| crystal | space group | system | functional | M_tot per cell [μ_B] | largest local magnetic moment (spin contribution) [μ_B] |
|---|---|---|---|---|---|
| SrPdF6 | R-3, rhombohedral | H_{i}×, 32-atom cell | r²SCAN | 1 | 0.652 |